DFT results

Within RPBE//r2SCAN+rVV10, the reaction O-Si(SiCl3)Cl2* + H2O → O-Si(SiCl3)Cl(OH)* + HCl (co-reactant's ligand exchange; following O-H* + Si2Cl6 → O-Si(SiCl3)Cl2* + HCl; the grafted Si is bonded to one O of the surface; SiCl3 = trichlorosilyl) on alpha-cristobalite SiO2 (101) surface, single silanol coverage 4.9 /nm² (surface supercell of 1.63 nm²) (remark: r2SCAN+rVV10 missed its lab check on barriers) is found to have an activation energy from the adsorbed state of 0.47 eV, a transition state energy with respect to the isolated reactants of 0.28 eV and a backward barrier from the adsorbed products of 0.59 eV.

The etch step *AgBr + *Br → AgBr2(g) (the Ag is an adatom, and takes Br from the terrace) on Ag(111) with 0.9 Br per nm² on its terrace (1.15 nm² cell) was studied in rev-vdW-DF2//r2SCAN+rVV10 (remark: not checked against measurements), where its kinetic barrier equals 0.06 eV and its backward barrier from the adsorbed product state equals 0.06 eV.

Within r2SCAN+rVV10, the etch step ClF3(g) → Cl (on 3 Ru) + F (on 2 Ru) + 2 F (each on 3 Ru) (ClF3 breaking its Cl-F bond) on Ru (0001) surface, no adsorbates (cell area 1.01 nm²) (remark: not checked against measurements; no saddle was found) is found to have an activation barrier from the start of the path of 0.00 eV.

Within r2SCAN+rVV10, the etch step (*Ge)GeF3 + HF(g) → *GeH + GeF4(g) (HF breaking the last Ge-Ge back bond; once the site has reacted with 2 F2) on Ge(100)(2×1) with two F atoms per dimer (one on each Ge) (in-plane cell area of 1.28 nm²) (remark: this method missed its lab check on barriers; a higher saddle may lie on the way) is found to have an activation energy from the adsorbed state of 1.95 eV and a barrier height relative to the separated reactants of 1.30 eV.